According to r²SCAN, WMoAl10 (P312) (+1.5% uniaxial strain along [1-100]) has a volume of 15 Å³/atom.
At the EAM (force field) level, TiMoCo6 (P-6m2) (+1.2% biaxial strain in the (0001) plane) shows a volume of 13 Å³/atom.